| Crystal | Space group | Case | Theory | Result |
|---|---|---|---|---|
| hexagonal CsBrCl2 | P63/mmc, no. 194 | (0001) plane strained biaxially by +1% | vdW-DF | theoretical minimum direct band gap 2.202 eV |
| triclinic ordered CuZn0.5Cd0.5GaS3 | P1, no. 1 | (001) plane strained biaxially by -2.4% | BEEF-vdW | effective mass of electrons 0.15 m0 |
| GeF4 | I-43m | at 2 GPa | rev-vdW-DF2 | theoretical minimum direct band gap 5.276 eV |
| La2RhIn4Ge2 | I4/mmm | - | DFT-PBEsol | elastic modulus C33 156.9 GPa; elastic modulus C44 37.17 GPa; VRH Poisson's ratio 0.266; longitudinal sound velocity vl (polycrystalline) 4.166 km/s; transverse acoustic velocity vT in polycrystalline form 2.352 km/s; ΘD (elastic) 271.5 K |